DFT results

formula	space group	system	expt.	method	remark	result
Pb1 S1 Se2 Sn3 Te1	I4/mmm	-	-	GGA-PBEsol	doubtful: the cell and its end members may not have kept one structure	enthalpy of mixing ΔH_mix from the P4/mmm end members Sn4SSe2Te and Pb4SSe2Te 1.603 meV/atom
Mg1 Ni2 P2 (100)	I4/mmm	5.7 Å thick	-	HSE	doubtful: it includes the strain energy of another functional's geometry	surface energy 1.1 J/m2
Mo2 Ti2 V1 (0001)	R-3m	13.5 Å thick	-	r2SCAN+SOC	doubtful: it includes the strain energy of another functional's geometry	surface energy 2.5 J/m2
Hg1 Mg2 Se4 Zn1 (100)	I-42m	8.9 Å thick	-	GGA-PBEsol	-	conduction band minimum below the vacuum level 4.5 eV
Ge2 Ni2 Pd4 Si1 (010)	Amm2	21.7 Å thick	-	HISS	-	WF 4.7 eV
Au3 V1	P63/mmc	-	-	r²SCAN	not the ground state	electronic DOS in a window of about ±0.2 eV centered on the Fermi energy 0.821 states/eV per atom; near-EF spin polarization 44.64 %; largest atomic spin magnetic moment 2.535 μB
CeCoC2	Cc	(010) surface, 13.0 Å film	-	r2SCAN+rVV10	-	WF 3.1 eV
La3Ru	Pnma	Os substituting for Ru, 1 in 8	-	r²SCAN	-	electronic DOS in a window of about ±0.4 eV centered on the Fermi energy 1.067 states/eV per atom
Ga1 Mg4 Rh1	I4/mcm	Cd at the Ga position, site fraction 1/4	-	r²SCAN	-	electronic DOS in a window of about ±0.4 eV centered on the Fermi energy 0.372 states/eV per atom
As3 O16 P1 Sc2 V2	Cm	-	-	r²SCAN	-	E_form -2.4 eV per atom
Cu1 La1 O8 W2	P-1	P at the O position (site 7 of 8), site fraction 1/16	-	BEEF-vdW	-	calculated highest occupied to lowest unoccupied eigenvalue gap 0.389 eV
ZrO2 (zirconium(IV) oxide)	C2/m	(010)-oriented surface, 11.8 Å thick	ZrO2 (phase not stated): electron affinity 2.07 eV	DFT-LDA	-	conduction band minimum below the vacuum level 3.1 eV
Be1 Cd4 S5	I-4	-	-	PET-OMAD-S+D3(BJ) (machine-learned potential)	-	polycrystalline shear modulus in the Voigt-Reuss-Hill approximation 22.15 GPa; Young's modulus (Voigt–Reuss–Hill average) 60.13 GPa; C11 93.15 GPa; C12 54.28 GPa; C13 61.99 GPa; C33 90.26 GPa
In5As4Sb	Imm2	(100) surface, 8.7 Å film	-	HISS+SOC	-	calculated Eg (direct) 1.587 eV
Co1 La4 Te2 (100)	I4/mmm	4.8 Å thick	-	GGA-PBEsol	-	surface energy 0.7 J/m2
Bi1 Cl6 Cs1 Mn1 (11-20)	P312	13.7 Å thick	-	HISS	-	conduction band minimum below the vacuum level 3.2 eV
Zr2S	P-3m1	(11-20) surface, 14.1 Å film	-	GGA-PBEsol	-	electronic DOS in a window of about ±0.2 eV centered on the Fermi energy 0.758 states/eV per atom
PtPd2Au	C2/m	Li substituting for Au, 1 in 9	-	r²SCAN	-	substitutional energy -1.4 eV
Ga1 In2 Se1 Te2 (100)	I4mm	8.4 Å thick	-	v2-sregTM	-	WF 4.5 eV
Ga1 In1 N2	Pc	neutral Ga vacancy (site 1 of 2), 32 atoms per supercell	-	MS0	-	total magnetization of the cell 3.001 μB; largest atomic spin magnetic moment 0.498 μB
DyAgCu4	F-43m	-	-	r²SCAN	doubtful	electronic DOS in a window of about ±0.4 eV centered on the Fermi energy 1.043 states/eV per atom; near-EF spin polarization -54.54 %
Ga3 Ir1 Ta2	P63/mmc	neutral Ga vacancy, 36 atoms per supercell	-	GGA-PBEsol	doubtful: the average over energy may be far from the value at the Fermi level itself, and can even change the other way	electronic DOS in a window of about ±0.4 eV centered on the Fermi energy 0.527 states/eV per atom
Ba6 In1 Mg2 (100)	Fmmm	6.1 Å thick	-	r²SCAN	-	surface energy 0.4 J/m2
KNbO3 (potassium metaniobate)	Pm	Rh at the Nb position, site fraction 1/6	-	r²SCAN	-	total magnetization of the cell 2 μB; largest atomic spin magnetic moment 0.864 μB